Task: estimate the r2SCAN meta-GGA result for Au1 B2 Zr2 (Cmmm).
Answer: intensity reflection coefficient at 450 nm 43 %, intensity reflection coefficient at 550 nm 40 %, intensity reflection coefficient at 633 nm 43 % and intensity reflection coefficient at 650 nm 44 %

Q: What does r2SCAN meta-GGA give for Mg1 N6 Zr5 (C2/m)?
A: The volume-normalized absorption cross section of a small nanosphere in water (400–700 nm) is 48 μm²/μm³ and the volume-normalized absorption cross section of a small nanosphere in water (700–1350 nm) is 3.0 μm²/μm³.